Computed values

Crystal	Case	Theory	Remark	Result
regular silicon-silicon bond near the interface of SiO2 with (001) silicon (structural model 3)	1.6 Å into the Si from interface 1, total charge 0, reaction: Si-Si + H2O → Si-OH + H-Si	RPBE	one path at one site in one model; may include a change elsewhere in the stack; not checked against measurements	energy change from the isolated neutral site and gaseous H2O to the initial state 0.76 eV; energy of the transition state with respect to the neutral site plus free H2O 3.71 eV; energy of the final state with respect to the neutral site plus free H2O 0.62 eV
regular Si-O bond near the interface of HfO2/SiO2 on Si(001)	1.7 Å into the amorphous SiO2 from interface 1, the upper (001) face of Si against SiO2, total charge 0, reaction: among the atoms of Si-O + H2O, a step that breaks Hf-O and O-H and forms O-H and Si-O	r2SCAN	one path at one site in one model; not checked against measurements	energy change from the isolated neutral site and gaseous H2O to the initial state -1.64 eV; energy of the final state with respect to the neutral site plus free H2O 0.75 eV
regular Si-O bond near the interface of monoclinic HfO2(001) on amorphous SiO2	0.6 Å into the amorphous SiO2 from interface 1, total charge 0, reaction: Si-O + H2O → Si-OH + H-O	r2SCAN	one path at one site in one model; the bonds that change differ from those named; not checked against measurements	energy change from the isolated neutral site and gaseous H2O to the initial state -0.38 eV; energy of the transition state with respect to the neutral site plus free H2O 1.06 eV; energy of the final state with respect to the neutral site plus free H2O -0.36 eV
V_O near the GeO2/Ge(001) interface	0.6 Å into the amorphous GeO2 from interface 1, total charge 0, reaction: Ge-Ge + H2O → Ge-OH + H-Ge	r²SCAN+rVV10	one path at one site in one model; an end point may not be fully relaxed; may include a change elsewhere in the stack; the path dips below its start; not checked against measurements	energy change from the isolated neutral site and gaseous H2O to the initial state -0.30 eV
regular network Zr-O bond near the interface of a-SiO2 with an a-ZrO2 overlayer	2.1 Å into the amorphous ZrO2 from interface 1, total charge 0, reaction: Zr-O + H2O → Zr-OH + H-O	HSE06	one path at one site in one model; the bonds that change differ from those named; an end point may not be fully relaxed; may include a change elsewhere in the stack; not checked against measurements	energy change from the isolated neutral site and gaseous H2O to the initial state -0.32 eV
regular Si-O bond near the interface of nitrided SiO2 on 4H-SiC(11-20)	0.7 Å into the amorphous SiO2 from interface 1, total charge 0, reaction: Si-O + H2O → Si-OH + H-O	RPBE	one path at one site in one model; may include a change elsewhere in the stack; not checked against measurements	energy change from the isolated neutral site and gaseous H2O to the initial state 1.57 eV; energy of the transition state with respect to the neutral site plus free H2O 2.58 eV; energy of the final state with respect to the neutral site plus free H2O 2.30 eV
a regular Si-Si bond near the interface of Si4O5N2 on Si(001)	0.1 Å into the amorphous Si4O5N2 from interface 2, total charge 0, reaction: among the atoms of Si-Si + H2O, a step that breaks Si-Si and O-H and forms Si-H, Si-O and Si-H	RPBE	one path at one site in one model; not checked against measurements	energy change from the isolated neutral site and gaseous H2O to the initial state 0.80 eV; energy of the final state with respect to the neutral site plus free H2O 2.10 eV
ordinary Si-Si bond close to the interface of SiO2 with Si0.75Ge0.25(001) coherently strained to Si	1.6 Å into the Si0.75Ge0.25 from interface 1, total charge 0, reaction: among the atoms of Si-Si + H2O, a step that breaks Si-Si and O-H and forms Si-O, Si-H and Si-O	HISS	one path at one site in one model; not checked against measurements	energy change from the isolated neutral site and gaseous H2O to the initial state -0.12 eV; energy of the final state with respect to the neutral site plus free H2O 0.19 eV
a regular Zn-O bond near the interface of amorphous SiO2 on amorphous InGaZnO4 (model 2)	0.1 Å into the amorphous SiO2 from interface 1, total charge 0, reaction: Zn-O + H2O → Zn-OH + H-O	r2SCAN	one path at one site in one model; the start is hardly a minimum; not checked against measurements	energy change from the isolated neutral site and gaseous H2O to the initial state 0.42 eV
regular network In-O bond near the interface of a-In3GaZn2O8 with an a-Al2O3 overlayer	3.3 Å into the amorphous In3GaZn2O8 from interface 2, total charge 0, reaction: In-O + H2O → In-OH + H-O	HSE06	one path at one site in one model; an end point may not be fully relaxed; not checked against measurements	energy change from the isolated neutral site and gaseous H2O to the initial state 0.60 eV; energy of the transition state with respect to the neutral site plus free H2O 1.01 eV; energy of the final state with respect to the neutral site plus free H2O 0.27 eV
a regular Al-O bond near the interface of Al2O3 on GaN(0001)	1.6 Å into the amorphous Al2O3 from interface 1, the Ga face, (0001), of GaN against Al2O3, total charge 0, reaction: Al-O + H2O → Al-OH + H-O	r2SCAN	one path at one site in one model; the bonds that change differ from those named; not checked against measurements	energy change from the isolated neutral site and gaseous H2O to the initial state 0.10 eV; energy of the final state with respect to the neutral site plus free H2O 0.62 eV
regular Si-O bond near the interface of orthorhombic Hf0.5Zr0.5O2(100) on amorphous SiO2	0.6 Å into the amorphous SiO2 from interface 1, total charge 0, reaction: among the atoms of Si-O + H2O, a step that breaks Hf-O, Hf-O and O-H and forms Hf-O and O-H	RPBE	one path at one site in one model; not checked against measurements	energy change from the isolated neutral site and gaseous H2O to the initial state -0.47 eV; energy of the final state with respect to the neutral site plus free H2O 1.08 eV
a regular As-As bond near the interface of Al2O3 on As-terminated In0.5Ga0.5As(001)	1.2 Å into the In0.5Ga0.5As from interface 1, the upper As-terminated (001) face of In0.5Ga0.5As against Al2O3, total charge 0, reaction: among the atoms of As-As + H2O, a step that breaks As-Al and O-H and forms As-H	HISS	one path at one site in one model; not checked against measurements	energy change from the isolated neutral site and gaseous H2O to the initial state -0.22 eV; energy of the final state with respect to the neutral site plus free H2O -0.74 eV
regular network In-O bond near the interface of a-InGaZnO4 with an a-Al2O3 overlayer	2.0 Å into the amorphous InGaZnO4 from interface 1, total charge 0, reaction: In-O + H2O → In-OH + H-O	HISS	one path at one site in one model; the bonds that change differ from those named; not checked against measurements	energy change from the isolated neutral site and gaseous H2O to the initial state 0.05 eV; energy of the transition state with respect to the neutral site plus free H2O 0.33 eV; energy of the final state with respect to the neutral site plus free H2O -0.15 eV